Compound	Symmetry	Method	Minimum Ni–Ni interatomic distance [Å]	dNN(Ni–Zn) [Å]	dNN(Ni–In) [Å]
tetragonal Ni6ZnIn	P4/mmm	r²SCAN	2.48	2.48	2.57